DFT results

gas-phase dissociation BH(NMe2)2⁺ → BH(NMe2) + NMe2⁺ (rearranged) by ωB97M-V//ωB97X-D3(BJ) (remark: not checked against measurements) -> dissociation energy at 0 K 2.90 eV
gas-phase dissociation MgH(NMe2)⁺ → MgH + NMe2⁺ (rearranged) by ωB97M-V//ωB97X-D3(BJ) (remark: not checked against measurements) -> dissociation energy at 0 K 1.46 eV
gas-phase dissociation MnCp(CO)(CNMe)⁺ → Mn(CO)(CNMe)⁺ + Cp, CNMe: methyl isocyanide by ωB97M-V//ωB97X-D3(BJ) (remark: not checked against measurements; a ground state's spin is unsure) -> dissociation energy at 0 K 3.21 eV
gas-phase dissociation CoCp(CO)(CNMe)⁻ → Co(CO)(CNMe) + Cp⁻, CNMe: methyl isocyanide by ωB97M-V//ωB97X-D3(BJ) (remark: not checked against measurements; the double hybrid and the other functionals disagree; spin-contaminated) -> dissociation energy at 0 K 1.57 eV
gas-phase dissociation YCl3(thf)⁺ → YCl2(thf) + Cl⁺, thf: tetrahydrofuran by ωB97M-V//ωB97X-D3(BJ) (remark: not checked against measurements) -> dissociation energy at 0 K 9.02 eV
the gas-phase dissociation ScEt2(NH2)⁻ (rearranged) → ScEt2 + NH2⁻ by ωB97M-V//ωB97X-D3(BJ) (remark: not checked against measurements) -> dissociation energy at 0 K 3.98 eV
gas-phase dissociation Pt(NH2)(acac)⁺ → Pt(acac) + NH2⁺, acac: acetylacetonato by ωB97M-V//ωB97X-D3(BJ) (remark: not checked against measurements) -> dissociation energy at 0 K 7.06 eV
the gas-phase dissociation LaPhCl2⁻ (rearranged) → LaCl2⁻ + Ph by ωB97M-V//ωB97X-D3(BJ) (remark: not checked against measurements) -> dissociation energy at 0 K 3.27 eV
gas-phase dissociation HNMe2⁺ → NMe2⁺ (rearranged) + H, parent molecule: dimethylamine by ωB97M-V//ωB97X-D3(BJ) (remark: not checked against measurements) -> dissociation energy at 0 K 1.49 eV
gas-phase dissociation TeMe(NiPr2)⁻ (in loosely held pieces) → Te(NiPr2)⁻ + CH3 by ωB97M-V//ωB97X-D3(BJ) (remark: not checked against measurements) -> dissociation energy at 0 K 0.93 eV
gas-phase dissociation Y(NH2)(NMe2)2⁺ → Y(NMe2)2 + NH2⁺ by ωB97M-V//ωB97X-D3(BJ) (remark: not checked against measurements) -> dissociation energy at 0 K 8.35 eV
gas-phase dissociation S(NHMe)(NEtMe)⁻ (in loosely held pieces) → S(NEtMe)⁻ + NHMe by ωB97M-V//ωB97X-D3(BJ) (remark: not checked against measurements; the ion is at best metastable) -> dissociation energy at 0 K 0.51 eV